Calculated properties

ordered Ga0.5Al0.5N (space group P3m1, no. 156), under biaxial strain of +2.4% in the (0001) plane; PBE; theoretical bandgap: 2.37 eV
cubic lead titanium oxide; GW (G0W0 from PBEsol); theoretical bandgap: 3.06 eV
Zn4S3Se (space group P3m1), at 1.5 GPa; PBE; theoretical bandgap: 1.72 eV
YZn2 (space group P63/mmc); r2SCAN; theoretical bandgap: 0.00 eV
TiPdAl2 (space group Fm-3m, no. 225), at 4.5 GPa; PBEsol; theoretical bandgap: 0.00 eV
VS2, sheet; optB88-vdW; theoretical bandgap: 0.00 eV
HfZrNbN3 (space group Imm2, no. 44); r2SCAN; theoretical bandgap: 0.00 eV
Sn3PbS2Se2, sheet, +0.75% biaxial strain in its plane; PBE; theoretical bandgap: 1.18 eV
SnSi3 (space group P-4m2), -1.5% biaxial strain in the (001) plane; PBE0; theoretical bandgap: 1.38 eV
ordered GeS0.2Se0.2Te0.6 (space group Cm, no. 8), under uniaxial strain of +3% in the [010] direction, other dimensions fixed; HSEsol; theoretical bandgap: 0.81 eV
Pb2HfSnO6 (space group P4/mmm, no. 123), at 2.5 GPa; PBE; theoretical bandgap: 2.40 eV
Li2PdH2 (space group I4/mmm, no. 139); PBEsol; theoretical bandgap: 0.00 eV
GeSc2Se2Te2 (space group Imm2, no. 44), [010] axis strained uniaxially by +1%; PBE0; theoretical bandgap: 1.64 eV
cubic boron monophosphide; GW (G0W0 from PBE); theoretical bandgap: 1.95 eV; vs observed: band gap 2.0 eV (zinc blende)
ZrSi2O6 (space group C222, no. 21), [100] axis strained uniaxially by +1%; HSE06@PBE; theoretical bandgap: 6.73 eV
ScTaMn4 (space group P-6m2, no. 187), under biaxial strain of +0.8% in the (0001) plane; PBEsol; theoretical bandgap: 0.00 eV
rock-salt RbI (space group Fm-3m), at 4.5 GPa; PBEsol; theoretical bandgap: 4.16 eV; vs observed: RbI (rocksalt, Fm-3m) at ambient pressure: band gap 6.1 eV
RuPd2Ni3Si3 (space group Amm2, no. 38); PBE; theoretical bandgap: 0.00 eV
Pb2Si2CGe3 (space group Cmm2, no. 35); r2SCAN+rVV10; theoretical bandgap: 0.00 eV
L12-ordered AgAu3, (001) in-plane biaxial strain of +1.5%, no out-of-plane cell relaxation; PBE+SOC; theoretical bandgap: 0.00 eV
Ta2WOs (space group Fm-3m, no. 225); PBE; theoretical bandgap: 0.00 eV
CaVAsO6 (space group Cm), -1% biaxial strain in the (001) plane; PBEsol; theoretical bandgap: 2.27 eV
ordered Sn0.25Ge0.625Si0.125 (space group R3m, no. 160), under biaxial strain of -2% in the (0001) plane; SCAN; theoretical bandgap: 0.00 eV
ordered TiVSi1.5Ge0.5 (space group Pmmm, no. 47); PBE; theoretical bandgap: 0.00 eV